DFT results

Al3InP2Sb2 (R3m) | PBE | harmonic average of the effective mass of holes over crystal directions: 0.197 m_0
Pb2ZrTiO6 (PZT 50/50) (P4/mmm) | r2SCAN+rVV10 | harmonic average of the effective mass of holes over crystal directions: 0.459 m_0